Simulation summary

Task: estimate the DFT (PBEsol) result for monoclinic SrLa7Ni4Se8S8 [Cm].
Answer: heat of formation -1.59 eV/atom

Q: What does r2SCAN meta-GGA give for the (110) surface of Tl2In2Ga2Te9 [P-4]?
A: The γ_surf is 0.15 J/m².

Task: estimate the DFT (PBEsol) result for Tb5YN4 [P-3m1].
Answer: heat of formation -1.42 eV/atom

Task: estimate the a thermal average over PBEsol's bands (fitted to HSE06's, with spin-orbit coupling) result for rhombohedral KIrTe2 [R-3m] (carriers: electrons).
Answer: m*_cond (electrons, HSE06 bands) 0.298 m_e

Q: What does r2SCAN meta-GGA give for orthorhombic Cs3YBiSb [Pccm]?
A: The mean atomic volume is 52.4 A^3/atom.

Q: What does HSE06 hybrid DFT give for rhombohedral LiAlW4Si7N16 [R-3m]?
A: The calculated band gap Eg is 2.44 eV.

Task: estimate the r2SCAN meta-GGA result for Na3HSe [Pm-3m].
Answer: magnetization M 0.00 μB/atom

Q: What does fully quasi-harmonic phonons in HSE06 (with r2SCAN's k-mesh correction) give for ScSbO4 [P21/c]?
A: The HSE06 fully quasi-harmonic mean linear CTE at room temperature is 3.9 ppm/K.

Q: What does DFT (PBEsol) give for L21 ScCu2Al?
A: The mean atomic volume is 14.4 A^3/atom.

Q: What does r2SCAN+rVV10 give for tetragonal ZnBeS2 [I-42d]?
A: The mean atomic volume is 16.7 A^3/atom.

Q: What does r2SCAN meta-GGA give for the (211) facet of tetragonal Zr3Si2 [P4/mbm]?
A: The work function Φ is 3.69 eV.

Q: What does HSE06 hybrid DFT give for triclinic Mg4Zr13O30 [P-1] (temperature: 300)?
A: The c-axis lattice thermal conductivity at room temperature from the Boltzmann transport equation with HSE06 is 1.49 W/m·K.